First-principles data

amorphous Ti/La-doped HfO₂ (13 cation % Ti and 11 cation % La) by r²SCAN+rVV10 (remark: a learned potential made the glass) => harmonic heat capacity (100 K) 0.126 J/(g K), harmonic heat capacity (150 K) 0.187 J/(g K), harmonic heat capacity (200 K) 0.235 J/(g K), harmonic heat capacity (250 K) 0.271 J/(g K), harmonic heat capacity (300 K) 0.297 J/(g K), harmonic heat capacity (400 K) 0.331 J/(g K)
amorphous W₅B₄N by DFT (r2SCAN) (remark: a learned potential made the glass) => harmonic heat capacity (100 K) 0.0986 J/(g K), harmonic heat capacity (150 K) 0.133 J/(g K), harmonic heat capacity (200 K) 0.159 J/(g K), harmonic heat capacity (250 K) 0.179 J/(g K), harmonic heat capacity (300 K) 0.195 J/(g K), harmonic heat capacity (400 K) 0.216 J/(g K)
amorphous Si-Al-Zr-O (cation ratio Si:Al:Zr = 69:20:11) by r²SCAN+rVV10 (remark: a learned potential made the glass) => harmonic heat capacity (500 K) 0.888 J/(g K), harmonic heat capacity (600 K) 0.942 J/(g K)
cobalt-niobium-aluminum-silicon glass (58 at.% Co, 18 at.% Nb, 7 at.% Al and 17 at.% Si) by DFT (r2SCAN) (remark: a learned potential made the glass; some cells are partly ordered) => harmonic heat capacity (100 K) 0.218 J/(g K), harmonic heat capacity (150 K) 0.301 J/(g K), harmonic heat capacity (200 K) 0.348 J/(g K), harmonic heat capacity (250 K) 0.374 J/(g K), harmonic heat capacity (300 K) 0.390 J/(g K), harmonic heat capacity (400 K) 0.408 J/(g K)
amorphous Ga66In34 oxide by r²SCAN+rVV10 (remark: a learned potential made the glass) => harmonic heat capacity (100 K) 0.186 J/(g K), harmonic heat capacity (150 K) 0.274 J/(g K), harmonic heat capacity (200 K) 0.343 J/(g K), harmonic heat capacity (250 K) 0.395 J/(g K), harmonic heat capacity (300 K) 0.433 J/(g K), harmonic heat capacity (400 K) 0.482 J/(g K)
amorphous Si:H (33 at.% H, 1.836 g/cc) by r²SCAN+rVV10 (remark: a learned potential made the glass; the alloy has partly unmixed) => harmonic heat capacity (100 K) 0.331 J/(g K), harmonic heat capacity (150 K) 0.512 J/(g K), harmonic heat capacity (200 K) 0.662 J/(g K), harmonic heat capacity (250 K) 0.776 J/(g K), harmonic heat capacity (300 K) 0.860 J/(g K), harmonic heat capacity (400 K) 0.970 J/(g K)
amorphous B₄N (2.949 g/cc) by r²SCAN+rVV10 (remark: a learned potential made the glass; the glass is under strong stress) => harmonic heat capacity (500 K) 1.51 J/(g K), harmonic heat capacity (600 K) 1.67 J/(g K)
amorphous Ti51Nb32Ta17 oxide by r²SCAN+rVV10 (remark: a learned potential made the glass) => harmonic heat capacity (500 K) 0.588 J/(g K), harmonic heat capacity (600 K) 0.610 J/(g K)